According to DFT-LDA, Mn$_{4}$PdCo$_{3}$ [Im$\bar{3}$m, cubic] (on the lattice of Co3NiMn4) has a density of states within about 0.2 eV of the Fermi level of 0.944 states/eV per atom, a spin polarisation near the Fermi level of 52.31 % and a largest spin moment on one atom of 2.874 μB.